InGaZnO4 (amorphous, quench rate = 270 K/ps), O atom (bonded to 1 In, 1 Ga and 1 Zn; 3.52 Å from the defect) at an O vacancy holding one H (charge +1; as H on metal; the missing O was bonded to 1 In, 1 Ga and 2 Zn; nearest metals Ga at 1.9 Å, Zn at 2.4 Å, Zn at 2.5 Å, In at 2.8 Å and Ga at 3.3 Å)
functional: r2SCAN
remark: not checked against measurements; a learned potential made the glass; without the cell's charged background, about 0.2 eV higher per unit of positive charge; with the core hole its sign may differ
initial-state O 1s binding-energy shift (relative to its element's mean in the defect-free film): 0.00 eV
initial-state O 1s binding-energy shift (relative to the same atom without the defect): 0.17 eV